trigonal zinc sulfide (space group No. 156), -3.6% biaxial strain in the (0001) plane | HSE06@PBE | theoretical smallest direct gap 3.340 eV [expt.: unstrained ZnS (zincblende, F-43m): band gap 3.66 eV (300 K, direct)]
rhombohedral C2 Cr1 Ti1 (space group No. 166), -1.2% uniaxial strain along [0001] | WC | density of states within about 0.2 eV of the Fermi energy 0.501 states/eV per atom | avg. Fermi velocity vF 2.855 10⁵ m/s
Mg2InVO6 (space group Cc), +3% biaxial strain in the (001) plane, other dimensions held | PET-OMAD-S (machine-learned potential) | energy difference ΔE with respect to the unstrained lattice 16.04 meV/atom | average in-plane stress (σxx + σyy)/2 (tensile > 0) 6.815 GPa
GeSiN2O (space group Cc) | DFT (PBEsol) | lattice parameter a 9.145 Å | lattice parameter b 5.649 Å | unit-cell parameter c 4.992 Å | density 3.728 g/cm³ | mean NN distance 1.699 Å | ∠(a, c) of the conventional cell 90.73 deg
C15b Laves phase MgCu4Sn | RPBE+D3 (remark: doubtful) | density of states within about 0.2 eV of the Fermi energy 0.148 states/eV per atom
MgZnSn2O6 (space group Cm) | MACE-MPA-0+D3(BJ) (machine-learned potential) | formation enthalpy -2.00 eV/atom
CaCu5-type lanthanum pentanickel, +1% biaxial strain in the (0001) plane, other dimensions held | DFT (PBEsol) | density of states within about 0.2 eV of the Fermi energy 1.033 states/eV per atom | degree of spin polarisation around EF -26.68 % | highest spin magnetic moment among all atomic sites 0.310 Bohr magnetons | energy difference ΔE with respect to the unstrained lattice 2.720 meV/atom | average in-plane stress (σxx + σyy)/2 (tensile > 0) 3.302 GPa
Ga4As3Bi (space group Pmm2), +0.75% biaxial strain in the (001) plane | SevenNet-0 (machine-learned potential) | energy difference ΔE with respect to the unstrained lattice 0.529 meV/atom | average in-plane stress (σxx + σyy)/2 (tensile > 0) 0.428 GPa
trigonal Al1 N3 Sc1 Y1 (space group No. 156), -1.2% uniaxial strain along [1-100] | DFT-LDA | lowest Γ-point phonon frequency excluding acoustic modes (imaginary reported as negative) 148.6 cm^-1
AgIn (space group P-6m2) | DFT (PBEsol) | density of states within about 0.2 eV of the Fermi energy 0.284 states/eV per atom | avg. Fermi velocity vF 11.34 10⁵ m/s
tetragonal Be12 Ta1 (space group No. 139) | DFT (PBEsol) | formation enthalpy -0.14 eV/atom
molybdenum disulfide, sheet, +3% uniaxial strain along a shortest lattice vector, other dimensions held | GFN1-xTB (tight binding) | directional harmonic mean hole mass ⟨1/mh*⟩⁻¹ 1.054 m0 | energy difference ΔE with respect to the unstrained lattice 6.947 meV/atom | σ2D (uniaxial, tensile positive) 2.303 N/m
tetragonal Ag1 K1 N2 Pb1 (space group No. 115) | DFT (PBEsol) | density of states within about 0.2 eV of the Fermi energy 1.004 states/eV per atom
trigonal Ge2 Sc2 Te5 (space group No. 164) | rev-vdW-DF2 | V/N 28.5 Å³ per atom
tetragonal Al8 Ni4 Th1 (space group No. 139) | PET-OMat-S (machine-learned potential) | C44 65.52 GPa | Poisson's ratio (Voigt–Reuss–Hill average) 0.231 | longitudinal wave velocity of the polycrystalline aggregate 6.209 km s⁻¹ | polycrystalline transverse sound velocity 3.672 km s⁻¹ | ΘD (elastic) 492.7 K
orthorhombic Ge1 Pd2 Si1 (space group No. 26), +3% biaxial strain in the (001) plane | DFT (PBEsol) | lattice parameter a 3.624 Å | lattice parameter b 6.330 Å | unit-cell parameter c 5.477 Å | density 8.287 g/cm³ | mean NN distance 2.455 Å | shortest center-to-vertex distance in the Si coordination polyhedron 2.415 Å
orthorhombic Co5 Ir1 Ta2 (space group No. 38) | DFT (PBEsol) | lattice parameter a 4.174 Å | lattice parameter b 5.227 Å | unit-cell parameter c 8.964 Å | density 14.41 g/cm³ | mean NN distance 2.493 Å
trigonal Mo3 N6 W1 Zr2 (space group No. 156), +2% biaxial strain in the (11-20) plane, other dimensions held | r2SCAN meta-GGA | density of states within about 0.4 eV of the Fermi energy 0.387 states/eV per atom | energy difference ΔE with respect to the unstrained lattice 20.44 meV/atom | average in-plane stress (σxx + σyy)/2 (tensile > 0) 14.77 GPa
orthorhombic boron thiophosphate (space group No. 23), +3.6% biaxial strain in the (001) plane, other dimensions held | CHGNet 0.3.0+D3(BJ) (machine-learned potential) (remark: doubtful: it relaxed to a cell whose proportions differ from the given one's by over 8%) | energy difference ΔE with respect to the unstrained lattice 3.457 meV/atom | average in-plane stress (σxx + σyy)/2 (tensile > 0) 0.820 GPa
rhombohedral Ca2 La1 O6 Ru1 (space group No. 148), on the lattice of Sr2LaRuO6 | DFT (PBEsol) | highest spin magnetic moment among all atomic sites 1.985 Bohr magnetons
cubic iridium monosilicide (space group No. 221) | DFT-LDA (remark: without LO-TO splitting) | highest optical phonon frequency at Γ 191 cm^-1
CuAu-type NaBi | DFT (PBE) | K0 29 GPa
trigonal Al2 Ga1 P3 (space group No. 156), -2.4% biaxial strain in the (0001) plane | DFT-LDA | average electron effective mass 0.32 m0
As1 P1 Se2 Te1, sheet | revPBE+D3(BJ) (remark: doubtful) | CBM depth below vacuum 4.51 eV
tetragonal Ge4 Se1 Sn1 Te4 (space group No. 99) | DFT-LDA | V/N 27.4 Å³ per atom
tetragonal Ba2 Nb1 O6 P1 (space group No. 123), on the lattice of Ba2AsNbO6 | DFT (PBE) | mean NN distance 2.199 Å | mean P-site bond distance (CN = 6) 2.133 Å
monoclinic Al1 In1 N4 Sc2 (space group No. 12) | PET-OMat-S (machine-learned potential) | V/N 11.1 Å³ per atom
tetragonal O6 Ru1 Sn1 Sr2 (space group No. 87), +2.4% uniaxial strain along [100] | vdW-DF-C09 (remark: not the ground state) | density of states within about 0.2 eV of the Fermi energy 0.410 states/eV per atom | degree of spin polarisation around EF -98.72 % | highest spin magnetic moment among all atomic sites 1.352 Bohr magnetons
orthorhombic Ge2 S1 Se1 (space group No. 26) | rev-vdW-DF2 | formation enthalpy -0.31 eV/atom
orthorhombic Ag1 Al3 Cu2 (space group No. 42) | PET-OMat-S (machine-learned potential) | V/N 15.2 Å³ per atom
CuCrS2 (space group R-3m), -1% uniaxial strain along [0001] | DFT (PBEsol) | net magnetic moment μ 0.00 Bohr magnetons per atom
trigonal S7 Se1 Sn2 Zr2 (space group No. 156) | HSE06@PBE | theoretical band gap Eg 1.28 eV